Relaxed structures from a DFT study of Mg on Si's site next to S on O's site in SiO2 (P3221)

They can include metastable forms and reference structures, such as a clean host or a free molecule. Learned potentials proposed many of the starting structures, and made any amorphous part.

A periodic cell (MgO95SSi47), relaxed in r2SCAN:
144
Lattice="-12.2978 4.2601 0 -2.4596 -12.7802 0 7.3787 4.2601 10.8319" pbc="T T T"
Si -6.035 -10.512 0.032
Si -3.55 -6.397 -0.001
Si -8.45 -6.284 0.04
Si -11.049 -2.091 0.001
O -6.945 -6.012 0.576
O -11.587 -5.892 0.632
O -12.004 2.524 0.617
O -4.569 -10.316 0.654
O -2.209 -5.849 0.72
O -4.645 -1.753 0.687
O -7.071 2.563 0.673
O -9.661 -1.832 0.757
Mg -13.277 -5.191 0.903
O -12.166 -2.716 1.032
O -7.132 -2.512 1.117
O -9.542 1.755 1.11
O -4.571 -6.843 1.16
O -2.165 -2.447 1.179
O -4.61 1.814 1.192
O -9.273 -6.83 1.318
O -2.116 -10.714 1.658
Si -10.803 -6.553 1.819
Si -6.029 -6.546 1.794
Si -1.22 -6.507 1.801
Si -8.553 -2.297 1.839
Si -3.623 -2.248 1.833
Si -10.988 2.019 1.771
Si -6.07 2.047 1.833
Si -3.648 -10.706 1.95
O -1.812 -7.962 2.306
O -11.425 -7.935 2.423
O -4.098 -3.665 2.446
O -11.533 0.623 2.391
O -6.606 0.65 2.443
O -6.598 -7.899 2.453
O -9.004 -3.686 2.514
O -1.759 0.658 2.505
O 1.414 -1.148 2.948
O -1.001 -5.495 3.008
O -5.945 -5.433 2.964
O -3.593 -1.155 3.017
O -8.451 -1.149 2.966
O -6.011 3.141 3.022
O -3.889 -9.529 3.092
O -10.791 -5.536 3.113
Si -7.526 -8.486 3.639
Si -2.738 -8.527 3.595
Si -5.055 -4.257 3.607
Si -0.132 -4.252 3.579
Si -7.528 0.008 3.604
Si -2.669 0.007 3.65
Si -9.931 4.264 3.572
Si -9.95 -4.297 3.676
O -3.46 -7.248 4.248
O -10.968 -3.142 4.195
O -6.014 -3.097 4.187
O -1.14 -3.141 4.164
O -8.429 -7.323 4.3
O -8.486 1.124 4.26
O -3.623 1.125 4.309
O 1.424 1.107 4.273
O -1.705 -9.166 4.656
O 0.804 -4.847 4.747
O -4.166 -4.818 4.838
O -6.586 -0.604 4.767
O -1.72 -0.635 4.795
O -9.018 3.633 4.759
O -4.134 3.669 4.807
O -9.012 -4.806 4.894
Si 1.284 -6.267 5.349
Si -6.085 -2.007 5.379
Si -1.184 -2.044 5.355
Si -8.531 2.253 5.414
Si -3.618 2.279 5.437
Si 1.313 2.27 5.372
Si -8.527 -6.23 5.485
Si -3.608 -6.196 5.463
O 0.301 -1.862 5.943
O -9.533 -1.798 5.931
O -4.634 -1.78 6.046
O 2.756 2.562 6.036
O -2.168 -5.931 6.13
O -7.068 2.456 6.067
O -2.146 2.481 6.055
O -7.08 -6.014 6.163
O 0.295 -6.737 6.535
O -2.163 -2.576 6.524
O -7.11 -2.535 6.513
O -4.615 -6.768 6.596
O 2.768 -2.485 6.598
O -4.589 1.8 6.637
O 0.321 1.818 6.568
O -7.099 6.033 6.616
Si -8.585 -2.311 7.126
Si -1.137 -6.502 7.236
Si -3.596 -2.256 7.186
Si 1.269 -2.283 7.159
Si -6.065 1.985 7.235
Si -1.136 2.018 7.226
Si 3.718 2.011 7.212
Si -6.057 -6.543 7.29
O -1.657 -7.909 7.825
O 3.11 -7.914 7.779
O 3.192 0.608 7.811
O 0.79 -3.657 7.852
O -4.133 -3.606 7.886
O -6.539 0.567 7.855
O -1.587 0.632 7.911
O -4.119 4.852 7.937
O 3.73 -5.368 8.226
O -3.465 -1.127 8.317
O 1.238 -1.103 8.261
O -1.031 -5.442 8.446
O -6.04 3.09 8.415
O 3.75 3.1 8.409
O -1.11 3.164 8.37
O -5.952 -5.436 8.471
Si -7.429 -0.229 8.923
Si 2.286 -0.093 8.949
Si 2.247 -8.526 9.006
Si -5.061 -4.208 9.047
Si -2.538 -0.034 9.04
Si -0.128 4.275 9.006
Si -0.106 -4.269 9.052
Si -5.095 4.225 9.067
O -3.517 1.101 9.645
O 1.354 -7.381 9.699
O -1.052 -3.135 9.691
S -6.734 -2.979 9.669
O -6.032 5.365 9.703
O -1.007 5.46 9.66
O -6.411 -1.275 9.757
O 1.461 1.026 9.755
O 3.256 -0.96 9.913
O 4.256 -3.473 10.007
O 0.804 3.581 10.128
O 5.692 3.617 10.117
O 0.868 -4.857 10.199
O -4.126 -4.803 10.22
O -1.628 -0.653 10.22
O -4.201 3.571 10.248
Si 1.307 2.22 10.829
Si 6.209 2.268 10.825
Si -1.132 6.574 10.831

A periodic cell (MgO95SSi47, charge -1, net moment 1 μB), relaxed in r2SCAN:
144
Lattice="-12.2978 4.2601 0 -2.4596 -12.7802 0 7.3787 4.2601 10.8319" pbc="T T T"
Si -10.915 -2.016 0.029
Si -1.132 -1.94 0.013
Si -8.559 2.328 0.02
Si -6.187 -1.768 0.06
O -4.644 -10.325 0.634
O -2.021 -6.376 0.6
O -12.001 -6.057 0.639
O -7.074 -6.121 0.634
O -9.456 -1.72 0.64
O -4.643 -1.627 0.595
O -11.991 2.577 0.692
O -7.107 2.555 0.682
O -9.54 -6.854 1.121
O -2.168 -11.043 1.157
O -4.561 -6.756 1.151
O -11.844 -2.578 1.232
O -2.171 -2.374 1.169
O -4.653 1.724 1.152
O -9.551 1.774 1.175
O -6.994 -2.221 1.411
Si -3.627 -10.797 1.796
Si -1.036 -6.687 1.825
Si -10.972 -6.547 1.793
Si -6.032 -6.543 1.781
Si -3.665 -2.166 1.755
Si -10.999 2.026 1.841
Si -6.096 2.009 1.82
Si -8.518 -2.15 1.888
O -4.158 -3.574 2.388
O -11.529 -7.878 2.513
O -6.487 -7.931 2.466
O -9.014 -3.571 2.466
O 0.746 -3.622 2.451
O -1.677 0.609 2.46
O -6.665 0.667 2.501
O -1.509 -8.042 2.56
O -3.547 -9.659 2.942
O -1.085 -5.474 2.886
O -10.848 -5.392 2.914
O -5.979 -5.391 2.915
O -3.61 -1.09 2.97
O 1.382 -1.133 3.018
O -5.94 3.126 2.982
O -8.615 -1.041 3.066
Si -2.596 -8.56 3.64
Si -7.451 -8.522 3.62
Si -0.207 -4.307 3.565
Si -9.947 -4.245 3.596
Si -5.054 -4.237 3.558
Si -2.61 -0.011 3.625
Si -7.591 0.051 3.675
Si -9.996 4.274 3.681
O -8.377 -7.353 4.229
O -3.521 -7.355 4.183
O -1.253 -3.232 4.16
O -5.999 -3.125 4.24
O -10.928 -3.151 4.262
O -3.486 1.148 4.32
O 1.346 1.143 4.336
O -8.485 1.192 4.358
O -8.986 -4.858 4.74
O -4.105 -4.868 4.713
O 0.713 -4.924 4.74
O -1.662 -0.694 4.737
O -6.618 -0.622 4.781
O -9.063 3.666 4.841
O -4.068 3.652 4.803
O -1.796 -9.174 4.895
Si -1.181 -2.116 5.333
Si -3.596 -6.253 5.367
Si 1.275 -6.276 5.411
Si -8.478 -6.239 5.398
Si -6.084 -2.01 5.401
Si -8.575 2.296 5.54
Si -3.553 2.277 5.472
Si 1.326 2.27 5.501
O 0.336 -2.043 5.836
O -2.142 -6.044 6.03
O -9.562 -1.742 6.04
O 2.812 2.601 6.016
O -7.028 -6.007 6.067
O -4.632 -1.769 6.06
O -7.089 2.525 6.138
O -2.09 2.505 6.121
O -4.592 -6.76 6.535
O -7.099 -2.536 6.542
O -2.163 -2.538 6.548
O -7.025 6.05 6.541
O 0.288 -6.801 6.582
O -4.591 1.802 6.616
O 2.729 -2.504 6.682
O 0.386 1.765 6.741
Si -1.177 -6.578 7.219
Si -6.031 -6.527 7.225
Si 1.177 -2.428 7.192
Si -8.554 -2.275 7.186
Si -3.604 -2.26 7.208
Si 3.785 1.946 7.169
Si -6.053 2.023 7.265
Si -1.108 2.051 7.332
O 3.191 0.556 7.616
O 0.729 -3.92 7.704
O 3.196 -7.911 7.811
O -1.713 -7.959 7.853
O -4.122 -3.632 7.881
O -6.546 0.616 7.888
O -1.618 0.642 7.919
O -4.081 4.869 7.885
O 0.863 -1.429 8.348
O -3.515 -1.119 8.346
O -1.157 -5.515 8.432
O -5.956 -5.416 8.397
O 3.862 -5.431 8.356
O 3.873 3.035 8.383
O -5.965 3.129 8.439
O -1.134 3.193 8.473
Mg 1.579 0.251 8.587
Si 2.299 -8.558 8.992
Si -0.167 -4.357 8.975
Si -5.069 -4.236 9.041
Si -7.52 -0.02 9.007
Si -2.564 -0.018 9.045
Si -5.013 4.268 9.068
Si -0.192 4.355 9.096
O -1.096 -3.207 9.625
O 3.796 -3.154 9.614
O -6.041 -3.093 9.629
O -1.149 5.566 9.597
O 1.348 -7.433 9.655
O -3.494 1.131 9.694
O 0.891 1.536 9.702
O -5.906 5.439 9.712
O 5.757 3.684 10.146
O 0.776 -4.929 10.163
O -1.683 -0.694 10.207
O -6.614 -0.622 10.207
S 3.511 -0.134 10.179
O -4.108 3.62 10.241
O -4.175 -4.781 10.272
O 0.685 3.978 10.402
Si 1.276 -6.313 10.816
Si -1.139 -2.093 10.791
Si 3.865 -2.085 10.82
Si -6.086 -2.011 10.83
